With LAK on r2SCAN geometries, we obtain for an O atom (bonded to 2 In and 1 Ga; 2.73 Å from the defect) at an O vacancy (charge +2; the missing O was bonded to 1 In and 2 Ga; nearest metals Ga at 1.6 Å, Ga at 2.1 Å, In at 2.3 Å, In at 3.3 Å and Zn at 3.6 Å) in a-InGaZnO₄ obtained at a quenching rate of 270 K ps⁻¹ (remark: such values missed their lab check; a learned potential made the glass; includes a lasting rearrangement of the glass) a ¹⁷O QCC (C_Q) of 3.34 MHz.
Calculations on an O atom (bonded to 2 In and 2 Zn at 2.04 to 2.15 Å) in amorphous multicomponent oxide with In, Ga and Zn cations in a mole ratio of 3:1:2 (non-defective cell, melt-quench realization 6) with r2SCAN with semicore states (remark: such values missed their lab check; a learned potential made the glass) yield a ¹⁷O QCC (C_Q) of 2.71 MHz.